Computed values

Within r²SCAN, LiC5 [Cmmm] is found to have a heat of formation of -0.02 eV per atom.

Sr2LaAlO5 [Ima2] (site: Sr2) was studied in r2SCAN+U, at the ground state's structure, where its estimated EC − E_5d(Ce³⁺) equals 0.90 eV.

Within r²SCAN, LaAgSb2 [P4/nmm] is found to have a heat of formation of -0.85 eV per atom.

Within r²SCAN, CaAlSi [I4_1md] is found to have a magnetic moment of 0.00 μB per atom.

Zr4Sb5 [P6_3/mcm] was studied in r²SCAN, where its density equals 7.69 g/cm³, its formation energy with respect to competing phases equals 196 meV atom⁻¹, its cohesive energy of the solid equals 4.49 eV per atom and its density of states at the Fermi energy equals 0.63 per eV per atom.

Within r2SCAN+rVV10, Ta2WMo2O14 [Pmn2_1] is found to have a shear modulus μ of 62 GPa and a Young's modulus of elasticity of 165 GPa.

Within RPBE, the (011) surface plane of Y2CoCuGa2 [Pmc2_1] is found to have a DFT-RPBE adsorption energy E_ads of N of -1.32 eV.

Within r²SCAN, Ti2V8Cd2Al4C5 [P-3m1] is found to have a heat of formation of -0.56 eV per atom.

Within HSE, MnTi3O8 [C2/m] is found to have a heat of formation of -2.76 eV per atom.

The (111) surface plane of ScTi5N3 [Pmn2_1] was studied in r²SCAN, where its E_surf equals 2.50 J/m^2.

Within HSE, PbPr6O4(PO4)4 [P-1] is found to have a heat of formation of -3.01 eV per atom.

Cs3Ga13As10 [R-3] was studied in r2SCAN+rVV10, where its volume per atom equals 24.2 Å³/atom.

Ni3InC [Pm-3m] was studied in r²SCAN, where its volume per atom equals 11.3 Å³/atom.

Mn4Fe(OH)10F9·2H2O [P1] was studied in HSE, where its calculated energy gap equals 3.00 eV.

Within r²SCAN, Y4Sc3S8 [C2/m] is found to have a heat of formation of -2.27 eV per atom.

Within r²SCAN, the (010) surface of KBa4LaIn4O12 [Cmmm] is found to have an E_surf of 0.66 J/m^2.